Simulation summary

Formula; Space group; Case; Method; Remark; Result
ordered RbLiTe₀.₂₅Se₀.₇₅; I4mm; -; SCAN; doubtful: it includes the strain energy of another functional's geometry; ΔE_mix vs. P4/nmm RbLiTe and P4/nmm RbLiSe 11.37 meV atom⁻¹
BaSnTe2; R-3m; on the lattice of SrSnTe2; GGA-PBEsol; -; "mean nearest-neighbour (NN) spacing 3.194 Å; average distance from the Ba site to its 6 nearest neighbors 3.347 Å"